Simulation summary

We ran r2SCAN meta-GGA on CaLa2Zn8 [Immm] and found that its mean Bader basin volume (Ca) is 15.1 Å³, its mean Bader basin volume (La) is 23.6 Å³ and its mean Bader basin volume (Zn) is 21.0 Å³.
We ran r2SCAN meta-GGA on Y₂Zn₅Si [Cmcm] and found that its theoretical band gap is 0.0 eV.
We ran r2SCAN meta-GGA on MgPd2In [Cmcm] and found that its bulk modulus is 120 GPa.
When LaFeAs₂ [Pmma] is calculated with r2SCAN meta-GGA, the mean Bader basin volume (La) is 21.7 Å³, the mean Bader basin volume (Fe) is 13.3 Å³ and the mean Bader basin volume (As) is 24.8 Å³.
We ran HSE06 hybrid DFT on TlCuPaS₄ [P2₁/m] and found that its theoretical band gap with spin-orbit coupling is 0.00 eV.
When Cs₃AsBr₆ [P2₁/c] is calculated with r²SCAN+rVV10, the theoretical least direct gap is 3.33 eV.
When ZnCrPa2O8 [C2/m] is calculated with r²SCAN shifted to the HSE06 gap, the refractive index at 589 nm (at 26° from c) is 2.33, the refractive index at 589 nm (along b) is 2.34 and the refractive index at 589 nm (at 24° from a) is 2.49.
When Ti₆Ni₅Ru [C2/m] is calculated with r2SCAN meta-GGA, the nearest neighbours (Ti–Ni) is 2.49 Å and the nearest neighbours (Ti–Ru) is 2.63 Å.